Task: estimate the PBE+U result for MgFe6O8 (Fm-3m, No. 225).
Answer: max. atomic spin moment ms 3.610 μB

Task: estimate the PBE result for SrFe3Sn6 (Cmcm, No. 63).
Answer: max. atomic spin moment ms 1.700 μB

Task: estimate the r2SCAN result for NaAgMnF6 (P42nm, No. 102).
Answer: max. atomic spin moment ms 2.940 μB

Task: estimate the PBEsol result for cubic perovskite RbMnF3 (remark: not the ground state).
Answer: max. atomic spin moment ms 4.463 μB

Q: What does PBE+U give for Rb2LiCo3F12 (C2/m, No. 12)?
A: The max. atomic spin moment ms is 3.260 μB.

Task: estimate the PBE+U result for MnBi2F12 (I-42d).
Answer: max. atomic spin moment ms 4.650 μB

Task: estimate the PBEsol result for TaCrN2 (P3m1, No. 156) (magnetic moments reversed on every other (10-11) plane) (remark: doubtful).
Answer: max. atomic spin moment ms 0.000 μB

Task: estimate the PBE result for NbV4Cu4P4 (I4/m).
Answer: max. atomic spin moment ms 0.010 μB